Compound  Symmetry  System  Method  Remark  Result
Y6WS12  R-3  -  GLLB-SC  -  harmonic average of the effective mass of holes over crystal directions 0.678 mₑ
C3H2F6O4S2  P21  at 4 GPa  PBEsol+D3(BJ)  doubtful  harmonic average of the effective mass of holes over crystal directions 6.668 mₑ
potassium hexafluorophosphate  R-3, rhombohedral  sheared by +1.8% between the [0001] and [11-20] axes  r2SCAN  doubtful: the cell may not be fully relaxed  harmonic average of the effective mass of holes over crystal directions 6.374 mₑ
ScSn2TaO6  P4/mmm, tetragonal  -  LAK  doubtful  harmonic average of the effective mass of holes over crystal directions 0.458 mₑ
C7H9NO2S  P1, triclinic  2 GPa  rev-vdW-DF2  doubtful  harmonic average of the effective mass of holes over crystal directions 2.553 mₑ
ordered Ga0.8Al0.2As  I-4, tetragonal  -  r2SCAN  -  harmonic average of the effective mass of holes over crystal directions 0.152 mₑ
Li2HfBr6  P-31m  -  r²SCAN+D3(BJ)  -  harmonic average of the effective mass of holes over crystal directions 1.049 mₑ; polycrystalline shear modulus in the Voigt-Reuss-Hill approximation 9.52 GPa; VRH Young's modulus 23.85 GPa; elastic stiffness constant C11 45.11 GPa; elastic stiffness constant C12 12.09 GPa
AgAuCaO2  C2/c, monoclinic  -  r2SCAN  -  harmonic average of the effective mass of holes over crystal directions 0.874 mₑ
Cs4NiPtSe4  Cm, monoclinic  -  PBEsol  -  harmonic average of the effective mass of holes over crystal directions 1.917 mₑ
sinoite (disilicon dinitride oxide)  -  sheared by +1.2% between the [100] and [010] axes  LAK  -  harmonic average of the effective mass of holes over crystal directions 2.384 mₑ
α-CF4  C2/c  at 1.5 GPa  LDA  doubtful  harmonic average of the effective mass of holes over crystal directions 7.261 mₑ
ilmenite-type MgGeO3  R-3  -1.5% uniaxial strain along [1-100]  mBJ  -  harmonic average of the effective mass of holes over crystal directions 1.855 mₑ